monoclinic MgHg$_{3}$S$_{3}$Se (No. 6) was studied in DFT (PBE) (remark: doubtful: the gap is so narrow that the bands may be inverted), where its mean electron effective mass equals 0.04 electron masses. Within PET-OMat-S (machine-learned potential), tetragonal Sr$_{2}$SnMnO$_{6}$ (No. 123) (remark: not the ground state) is found to have a lowest optical phonon at the zone centre (negative if imaginary) of 87.05 cm⁻¹. RuSiS4 (Cmmm) was studied in PET-OMat-S (machine-learned potential), where its shear modulus (Hill average) equals 50.10 GPa, its Young's modulus (Hill average) equals 129.5 GPa, its Poisson's ratio (Hill average) equals 0.292, its longitudinal speed of sound in a polycrystal equals 6.454 km/s, its transverse speed of sound in a polycrystal equals 3.497 km/s and its elastic Debye temperature equals 448.4 K. K2AgFeF6 (Fm-3m) was studied in DFT (PBEsol) (remark: not the ground state), where its net magnetic moment equals 0.50 μB per atom. A freestanding sheet of Nb$_{2}$SeTe$_{3}$ (+1.6% uniaxial strain along a shortest lattice vector, other dimensions held) was studied in DFT (PBEsol), where its density of states within about 0.2 eV of the Fermi level equals 0.883 states/eV per atom, its energy relative to the unstrained cell equals 1.005 meV/atom and its uniaxial stress, positive in tension equals 0.901 N/m. rhombohedral Mg$_{2}$SnGeO$_{6}$ (No. 146) (-1% uniaxial strain along [11-20]) was studied in SevenNet-0 (machine-learned potential), where its volume equals 10.9 Å³ per atom. Within PBE+U, Ca3GdRh20Sb6 (R3m) is found to have a volume of 17.6 Å³ per atom. Within r2SCAN meta-GGA, monoclinic MnSn$_{9}$O$_{20}$ (No. 12) is found to have a largest spin moment on one atom of 2.940 μB. orthorhombic MnPtPd$_{2}$Ni$_{4}$ (No. 47) was studied in MACE-MPA-0 (machine-learned potential), where its volume equals 13.1 Å³ per atom. Within PET-OMat-S (machine-learned potential), cubic MgNb$_{3}$ (No. 223) (+1% biaxial strain in the (001) plane) is found to have an energy relative to the unstrained cell of 1.034 meV/atom and a mean in-plane stress, positive in tension of 0.973 GPa. RuIr4Co3 (P2) was studied in PET-OMat-S (machine-learned potential), where its shear modulus (Hill average) equals 153.6 GPa, its Young's modulus (Hill average) equals 375.1 GPa, its Poisson's ratio (Hill average) equals 0.221, its longitudinal speed of sound in a polycrystal equals 5.103 km/s, its transverse speed of sound in a polycrystal equals 3.053 km/s and its elastic Debye temperature equals 425.7 K. rhombohedral CdHgZn$_{3}$S$_{5}$ (No. 160) (-2.25% biaxial strain in the (11-20) plane, other dimensions held) was studied in Stillinger-Weber (force field), where its energy relative to the unstrained cell equals 14.29 meV/atom and its mean in-plane stress, positive in tension equals -4.977 GPa. BiSb (P2/m) was studied in DFT (PBEsol), where its volume equals 32.5 Å³ per atom. cubic PbVO$_{3}$ (No. 221) was studied in r2SCAN+rVV10 (remark: doubtful: it includes the strain energy of another functional's geometry), where its formation energy equals -2.20 eV per atom. Within PBE+D3(BJ), SnPtS3Se (P3m1) (+0.8% biaxial strain in the (0001) plane) is found to have a strain normal to the (0001) plane of -0.860 %. Within PW91, rhombohedral MgCdZn$_{4}$O$_{6}$ (No. 146) is found to have a hole mass (harmonic mean over directions) of 0.547 m_e.